Computed values

With r2SCAN+rVV10, we obtain for UGe3S6 (space group P21/m) a nearest neighbours (Ge–S) of 2.19 Å and a nearest neighbours (U–S) of 2.70 Å.
With r²SCAN, we obtain for CrRh6In5 (space group Cmmm) an electrons per atom (filled shells, Cr 3d) of 4.8, a band centre from the Fermi level (filled shells, Cr 3d) of -1.68 eV, an electrons per atom (filled shells, Rh 4d) of 8.5, a band centre from the Fermi level (filled shells, Rh 4d) of -2.49 eV, an electrons per atom (filled shells, In 5s) of 1.0 and a band centre from the Fermi level (filled shells, In 5s) of -6.87 eV.
Calculations on VCo6Si (space group P4/mmm) with r²SCAN yield a states at the Fermi level per eV per atom of its element (V 3d) of 0.48, a states at the Fermi level per eV per atom of its element (Co 3d) of 1.06 and a states at the Fermi level per eV per atom of its element (Si 3p) of 0.41.
Calculations on FeRh5Ga2 (space group I4/mmm) with r²SCAN yield a plasma frequency of 3.96 eV, a rms Fermi velocity of 3.48 ×10⁵ m/s, a resistivity times mean free path of 13.7 ×10⁻¹⁶ Ω m², a lowest plasma frequency of 3.91 eV, a highest plasma frequency of 4.05 eV and a resistivity times mean free path along best axis of 13.3 ×10⁻¹⁶ Ω m².
Calculations on SbPoCl (space group P63mc) with r2SCAN+rVV10 yield a distance to the next valence band of 0.99 eV.
Calculations on La2NiAlO6 (space group C2/m) with r2SCAN+U yield a field gradient Vzz (La) of 6.02 ×10²¹ V/m², a field gradient's asymmetry (La) of 0.99, a quadrupole coupling size (La) of 30.0 MHz, a highest NQR line (La) of 5.75 MHz, a field gradient Vzz (Ni) of -5.61 ×10²¹ V/m² and a field gradient's asymmetry (Ni) of 0.01.
With r²SCAN, we obtain for LaMg5Sn2 (space group Immm) an absorption of a small sphere in water (400 to 700 nm) of 14 μm²/μm³ and an absorption of a small sphere in water (700 to 1350 nm) of 4.4 μm²/μm³.
With r2SCAN+rVV10, we obtain for Li2LaYTe4 (space group P2/m) a distance to the next valence band of 0.06 eV.